Simulation summary

MACE-MPA-0 (machine-learned potential) gives Cd substituting for Al in AlGaP2 (P-4m2) (1 in 8) a substitution energy of 1.18 eV. GGA-PBE predicts that IrPtGe2 (#31) has a DOS within ~0.2 eV of EF of 0.142 states/eV per atom. GGA-PBEsol gives a (0001)-oriented β-trigermanium tetranitride surface (#176) (6.2 Å thick layer) an average nearest-neighbor distance of 1.784 angstrom, a slab thickness between the outermost nuclei of 5.261 angstrom and a closest atom–atom distance of 1.733 angstrom. BLYP gives substitutional Pd on the Cu site in Be2Cu (#227) (doped with 6.25% palladium) a DOS within ~0.4 eV of EF of 0.165 states/eV per atom. GGA-PBEsol gives Fe4AlGaO8 (#216) a crystallographic density Dx of 5.206 g/cc, an average nearest-neighbor distance of 1.891 angstrom, a cell parameter a of 8.299 angstrom, an Al–neighbour distance averaged over the 4 closest atoms of 1.790 angstrom and a Ga–neighbour distance averaged over the 4 closest atoms of 1.861 angstrom. PET-MAD-S 1.6 (machine-learned potential) gives S substituting for As in ZnSiAsBi (R3m) (1 in 7) a substitution energy of -0.40 eV. MACE-MPA-0 (machine-learned potential) predicts that a (11-20)-oriented CaGeSi surface (#160) (7.8 Å thick layer) has a surface energy σ of 0.88 J/m2. LDA predicts that substitutional Nb on the Ta site in TaWS4 (#187) (sublattice concentration 1/4) (remark: doubtful: it includes the strain energy of another functional's geometry) has a substitution energy of -0.07 eV.